First-principles data

With PET-MAD-S 1.6 (machine-learned potential), we obtain for Sb2PAs (R3m) a heat of formation of 0.27 eV/atom. With LAK, we obtain for SnGe6C (Pm) (remark: doubtful: it includes the strain energy of another functional's geometry) a heat of formation of 0.44 eV/atom. Calculations on Mo3Co3Ge2Si (#174) with PET-OMat-S (machine-learned potential) yield a heat of formation of -0.21 eV/atom. With DFT-PBEsol, we obtain for HfZr2S6 (#164) a heat of formation of -1.37 eV/atom.